First-principles data

| Compound | Space group | System | Method | Result |
|---|---|---|---|---|
| YMo2Al4 | I4/mmm | - | r²SCAN | basal-plane resistivity due to electron-phonon scattering at 300 K 20.76 micro-ohm cm; c-axis ρ<sub>e</sub>-ph at 300 K 30.97 micro-ohm cm; e-ph coupling constant 0.266; electron MFP at 300 K 8.180 nm |
| CoAgB | P4/nmm | - | PBEsol | bulk modulus 179 GPa |
| ordered Sn<sub>0.25</sub>Si<sub>0.75</sub> | Pmmn | - | SCAN | calculated band gap 0.5 eV |
| SnHfS<sub>4</sub> | P3m1 | uniaxially strained by +4.5% along [1-100], zero transverse strain | r2SCAN+D3(BJ) | strain energy 19.05 meV per atom; uniaxial stress (tension positive) 5.690 GPa |
| SnCaTe<sub>2</sub> | P4/mmm | - | RPA@r2SCAN | formation energy from the elements -1.1 eV/atom |
| 1T-platinum diselenide | - | - | optB88-vdW | DOS near E<sub>F</sub> (about ±0.2 eV) 0.192 states/eV per atom; ⟨v<sub>F</sub>⟩ 3.496 10⁵ m/s |
| VTiP | P-62m | - | MACE-MPA-0 (machine-learned potential) | formation energy from the elements -1.1 eV/atom |
| TiNiZnIn | F-43m | - | HSE06 | min. optical phonon freq. at Γ (imag. as negative) 124.7 cm^-1 |